Calculated properties

cubic diamond (C), Ag at a substitutional site (Ag$_{\mathrm{C}}$), charge -2, spin 1/2, about Cs symmetry by r²SCAN on HSE06 geometries → combined contribution of all silver atoms to the net spin magnetisation 0.21 electrons, combined contribution of all carbon atoms to the net spin magnetisation 0.79 electrons